Calculated properties

a freestanding (100)-oriented Hf₀.₅Zr₀.₅O₂ thin film 4 cation layers thick, cut from the ferroelectric orthorhombic Pca2_1 phase (polar c axis, alternating Hf and Zr planes, relaxed in-plane lattice parameters, as-cut areas used, clean surfaces labeled by the as-cut polarization) was studied in r2SCAN+rVV10 (remark: not checked against measurements; the film left that phase as it relaxed, and what it became depends on the search; rough), where its energy of a triplet state above the singlet equals 4.7 eV.

Within r2SCAN+rVV10 on rescaled rev-vdW-DF2 geometries, Ni-terminated δ-Ni₂Si(100) with Sn substituted for one Ni atom 0.7 Å below the surface (lattice constants ordered b < a < c, tin displaced from the site upon relaxation) (remark: the same calculation in rev-vdW-DF2 missed its lab check on pure metals; reference state: a host atom moved far off its site) is found to have a segregation energy (from the like site 3.8 Å deep, negative if this site is favored) of -2.65 eV.